Simulation summary

Hf2CoCu3Al2 in P3m1, uniaxially strained by -0.8% along [11-20] by DFT (r2SCAN) → ⟨ε⊥⟩ 0.223 %
Co3Pt4Cu5 in P3m1, uniaxially strained by +1.5% along [11-20] by DFT-PBEsol → ⟨ε⊥⟩ -0.458 %
Ba2TlNbO6 in R-3, +1.6% uniaxial strain along [0001] by hybrid DFT (HSE06) → ⟨ε⊥⟩ -0.451 %
MgLuPd4In2 in R-3m, uniaxially strained by +0.75% along [0001] by DFT (r2SCAN) → ⟨ε⊥⟩ -0.220 %
PdNiSn4 in P4/mmm, +2.25% uniaxial strain along [001] by DFT (r2SCAN) → ⟨ε⊥⟩ -0.674 %
Sb4Te3 in R-3m, uniaxially strained by -1.2% along [0001] by r²SCAN+D3(BJ) → ⟨ε⊥⟩ 0.263 %
gamma-TiAl in P4/mmm, +1% uniaxial strain along [001] by DFT (r2SCAN) → ⟨ε⊥⟩ -0.302 %
SrFeCr2O8 in P-3m1, uniaxially strained by +2% along [11-20] by DFT (r2SCAN) → ⟨ε⊥⟩ -0.768 %
Zr2Hf2PtSe10 in P3m1, uniaxially strained by -1.5% along [11-20] by r²SCAN+rVV10 → ⟨ε⊥⟩ 0.343 %
Zr4NO in I41md, uniaxially strained by -1% along [001] by DFT (r2SCAN) → ⟨ε⊥⟩ 0.220 %
PdIn5 in P4/mmm, +1.5% uniaxial strain along [110] by DFT (r2SCAN) → ⟨ε⊥⟩ -0.550 %
Rb2CoF4 in I4/mmm, +1% uniaxial strain along [110] by DFT (r2SCAN) → ⟨ε⊥⟩ -0.252 %
MgHg2ZnTe4 in P-4m2, -0.5% uniaxial strain along [001] by hybrid DFT (HSE06) → ⟨ε⊥⟩ 0.193 %
Zr4Ru2NiGa in R-3m, uniaxially strained by +0.8% along [0001] by DFT (r2SCAN) → ⟨ε⊥⟩ -0.302 %
Mo6Ni7 in R-3m, +1% uniaxial strain along [1-100] by DFT (r2SCAN) → ⟨ε⊥⟩ -0.354 %
SrTaO3 in I4/mcm, uniaxially strained by +1% along [110] by DFT (r2SCAN) → ⟨ε⊥⟩ -0.180 %
CrRuIrGa in R3m, uniaxially strained by -2% along [1-100] by DFT (r2SCAN) → ⟨ε⊥⟩ 0.523 %
barium zinc oxide (BaZnO2) in P3121, uniaxially strained by +2% along [0001] by hybrid DFT (HSE06) → ⟨ε⊥⟩ -0.629 %
SnPb4Se5 in R-3m, uniaxially strained by -2.4% along [1-100] by DFT (r2SCAN) → ⟨ε⊥⟩ 0.760 %
Ni2In3 in P-3m1, uniaxially strained by +2.4% along [0001] by DFT (r2SCAN) → ⟨ε⊥⟩ -0.569 %
CdZn2SeTe2 in P3m1, uniaxially strained by -0.75% along [11-20] by hybrid DFT (HSE06) → ⟨ε⊥⟩ 0.237 %
copper zinc tin sulphide (Cu2ZnSnS4) in I-42m, uniaxially strained by +1.5% along [110] by hybrid DFT (HSE06) → ⟨ε⊥⟩ -0.403 %
NaLaIn2I6 in R3, uniaxially strained by -3% along [0001] by hybrid DFT (HSE06) → ⟨ε⊥⟩ 0.906 %
Ti5In4Ga in P4/mmm, uniaxially strained by +1.5% along [110] by DFT (r2SCAN) → ⟨ε⊥⟩ -0.459 %